When the reaction MoH2(cyclo[CCHCHCHCH])(Cp)* → MoH2(Cp)* + cyclo[CCHCHCHCH]* on Si-terminated Mo5Si3(110) is calculated with rev-vdW-DF2 (remark: this method missed its lab check), the forward activation barrier from the adsorbed reactant is 0.50 eV.

We ran RPBE//rev-vdW-DF2 on hydrogen loss from EtCp on Rh(100) (EtCp_ad → cyclo[C(CHCH$_{3}$)CHCHCHCH]_ad + H_ad) and found that its forward activation barrier from the adsorbed reactant is 0.46 eV.

When dissociation of adsorbed BHOC(CF$_{3}$)(CHC(CF$_{3}$)(O)) into adsorbed BOC(CF$_{3}$)(CHC(CF$_{3}$)(O)) and an adsorbed H atom on the (100) surface of Ir is calculated with optB88-vdW//rev-vdW-DF2 (remark: the same calculation in rev-vdW-DF2 missed its lab check; the saddle is mainly another motion than the bond's breaking), the forward activation barrier from the adsorbed reactant is 0.20 eV.

We ran rev-vdW-DF2 on the dissociation of adsorbed SiCl$_{3}$OCH$_{3}$ into adsorbed SiCl$_{2}$OCH$_{3}$ and adsorbed Cl on the Si-terminated (021) surface of ZrSi$_{2}$ (c < a < b setting) (remark: this method missed its lab check; an adsorbed state has a lower form, perhaps behind a barrier; the saddle is mainly another motion than the bond's breaking) and found that its forward activation barrier from the adsorbed reactant is 0.19 eV.

We ran r2SCAN+rVV10//rev-vdW-DF2 on CH$_{3}$Cl* → CH$_{3}$* + Cl* on the Mo/Si-terminated (110) surface of tetragonal MoSi$_{2}$ (remark: the same calculation in rev-vdW-DF2 missed its lab check) and found that its forward activation barrier from the adsorbed reactant is 0.68 eV and its E$_{a}$,app (from the gas-phase reactant) is -0.10 eV.

When the decomposition of surface-bound PtO(CH$_{2}$CHCH$_{2}$) to surface-bound Pt(CH$_{2}$CHCH$_{2}$) and oxygen adatom on Pt(111) is calculated with optB88-vdW//rev-vdW-DF2 (remark: the same calculation in rev-vdW-DF2 missed its lab check), the forward activation barrier from the adsorbed reactant is 0.02 eV.

When the reaction Si3H8* → SiH3SiH2* + SiH3* on Ni-terminated δ-Ni2Si(100) (axes b < a < c) precovered with 13.4 Si per nm² (simulation cell of 1.05 nm² in the surface plane) is calculated with r2SCAN+rVV10//rev-vdW-DF2 (remark: the same calculation in rev-vdW-DF2 missed its lab check on clean surfaces' barriers; the surface itself rearranges), the forward activation barrier from the adsorbed reactant is 0.53 eV, the reverse activation energy relative to the separately adsorbed products is 2.57 eV and the E$_{a}$,app (from the gas-phase reactant) is -0.06 eV.

When the reaction Ni(tmeda)Cl2* → NiCl2* + tmeda* on Ni/Si-terminated NiSi(010) (axes b < a < c) (tmeda: tetramethylethylenediamine) is calculated with optB88-vdW//rev-vdW-DF2 (remark: the same calculation in rev-vdW-DF2 missed its lab check; the surface itself rearranges; it probably has a faster way to split; further bonds break past the saddle), the forward activation barrier from the adsorbed reactant is 1.07 eV and the E$_{a}$,app (from the gas-phase reactant) is -1.98 eV.

We ran RPBE//rev-vdW-DF2 on the cleavage of CH$_{3}$CH$_{2}$CH$_{2}$* into CH$_{3}$CHCH$_{2}$* and H* on Al/Cu-terminated η2-CuAl(001) (setting with b shortest and a longest) and found that its forward activation barrier from the adsorbed reactant is 1.25 eV.

When scission of Al(C$_{2}$H$_{5}$)$_{2}$(CH$_{3}$O)* into Al(C$_{2}$H$_{5}$)(CH$_{3}$O)* and C$_{2}$H$_{5}$* on Al-terminated ZrAl$_{3}$ (110) in the D0₂₃ (ZrAl3-type) structure is calculated with rev-vdW-DF2 (remark: this method missed its lab check), the forward activation barrier from the adsorbed reactant is 0.06 eV and the E$_{a}$,app (from the gas-phase reactant) is -2.01 eV.

When the elementary step *HfNF → *HfN + *F over Hf/N-terminated HfN(100) is calculated with RPBE//rev-vdW-DF2, the forward activation barrier from the adsorbed reactant is 1.11 eV.

We ran r2SCAN+rVV10//rev-vdW-DF2 on the dissociation of adsorbed CH$_{3}$CH$_{2}$CCHCHCHCH into adsorbed CH$_{3}$CH$_{2}$CCHCCHCH and H on the Co/Si-terminated CoSi$_{2}$(110) surface (remark: the same calculation in rev-vdW-DF2 missed its lab check) and found that its forward activation barrier from the adsorbed reactant is 0.47 eV.

We ran rev-vdW-DF2 on the reaction Ta(Cp)* → Ta* + (Cp)* on Si-terminated TaSi2(10-12) precovered with 15.7 Si per nm² (1.53 nm² cell) (remark: this method missed its lab check on clean surfaces' barriers; the surface itself rearranges; the layer has a lower arrangement that the search missed; the layer is metastable; DFT didn't follow the whole path) and found that its forward activation barrier from the adsorbed reactant is 3.50 eV.

When the reaction NiCp(NO)* → Ni(NO)* + (Cp)* on Al/Ni-terminated NiAl(110) precovered with 4.3 C2H5 per nm² (simulation cell of 0.94 nm² in the surface plane) is calculated with optB88-vdW//rev-vdW-DF2 (remark: the same calculation in rev-vdW-DF2 missed its lab check on clean surfaces' barriers; the layer rearranges into a higher form than its reference, and a lower one may exist; a lower path may have been missed; only an estimate, as no saddle converged), the forward activation barrier from the adsorbed reactant is 2.08 eV and the E$_{a}$,app (from the gas-phase reactant) is 0.44 eV.

We ran r2SCAN+rVV10//rev-vdW-DF2 on the reaction AlH3(N(CH3)3)* → AlH2(N(CH3)3)* + H* on Mo(110) precovered with 2.3 (Cp) per nm² (simulation cell of 1.75 nm² in the surface plane) (remark: the same calculation in rev-vdW-DF2 missed its lab check on clean surfaces' barriers; it may split as it lands) and found that its forward activation barrier from the adsorbed reactant is 0.11 eV.

When the bond-breaking step CHCHCHC* → CHCHC* + CH* on the Al/Cu-terminated (101) slab of θ-CuAl$_{2}$ is calculated with optB88-vdW//rev-vdW-DF2 (remark: the same calculation in rev-vdW-DF2 missed its lab check), the forward activation barrier from the adsorbed reactant is 1.46 eV.

When the reaction RuO(cymene)* → RuO* + cymene* on Ru(10-15) (cymene: p-cymene) is calculated with r2SCAN+rVV10//rev-vdW-DF2 (remark: the same calculation in rev-vdW-DF2 missed its lab check; a bond is so stretched that an adsorbate may be little more than its pieces), the forward activation barrier from the adsorbed reactant is 0.19 eV.

When the reaction SiIOC(CH$_{3}$)(CHC(CH$_{3}$)(O))* → SiOC(CH$_{3}$)(CHC(CH$_{3}$)(O))* + I* on Sc/Si-terminated ScSi(010) (axes c < a < b) is calculated with r2SCAN+rVV10//rev-vdW-DF2 (remark: the same calculation in rev-vdW-DF2 missed its lab check), the forward activation barrier from the adsorbed reactant is 0.08 eV.

When bond cleavage in MoP(PF$_{3}$)$_{2}$* yielding Mo(PF$_{3}$)$_{2}$* and P* on the Mo/N-terminated (001) facet of β-phase Mo$_{2}$N is calculated with RPBE//rev-vdW-DF2 (remark: the saddle has no imaginary mode on a rigid slab), the forward activation barrier from the adsorbed reactant is 0.25 eV.

When the reaction CoH(PF3)4* → CoH(PF3)3* + PF3* on Co(0001) is calculated with rev-vdW-DF2 (remark: this method missed its lab check; it probably has a faster way to split; the saddle is mainly another motion than the bond's breaking), the forward activation barrier from the adsorbed reactant is 0.56 eV and the E$_{a}$,app (from the gas-phase reactant) is 0.00 eV.

When the bond scission of adsorbed Al(CH$_{2}$CHCH$_{2}$)(CH$_{3}$)$_{2}$ that gives Al(CH$_{3}$)$_{2}$* and CH$_{2}$CHCH$_{2}$* on the Al-terminated (10$\bar{1}$1) surface of Ni$_{2}$Al$_{3}$ is calculated with optB88-vdW//rev-vdW-DF2 (remark: the same calculation in rev-vdW-DF2 missed its lab check), the forward activation barrier from the adsorbed reactant is 0.12 eV and the E$_{a}$,app (from the gas-phase reactant) is -2.16 eV.

When Al(C$_{2}$H$_{5}$)$_{3}$* → Al(C$_{2}$H$_{5}$)$_{2}$* + C$_{2}$H$_{5}$* on Cl-precovered (6.8 nm⁻²) Al/Ir-terminated IrAl(110) (simulation cell of 1.02 nm² in the surface plane) is calculated with rev-vdW-DF2 (remark: this method missed its lab check on clean surfaces' barriers; an adsorbed state may be short-lived; it may split as it lands; the saddle is mainly another motion than the bond's breaking), the forward activation barrier from the adsorbed reactant is 0.34 eV.

When WBr5(a) → WBr4(a) + Br(a) on Si-terminated t-WSi2(112) predosed to a coverage of 7.2 H atoms/nm² (slab cell with a surface area of 1.24 nm²) is calculated with optB88-vdW//rev-vdW-DF2 (remark: the same calculation in rev-vdW-DF2 missed its lab check on clean surfaces' barriers; the layer rearranges into a higher form than its reference, and a lower one may exist), the forward activation barrier from the adsorbed reactant is 0.05 eV and the change in apparent activation energy relative to the clean surface, both measured from the gas phase is 1.54 eV.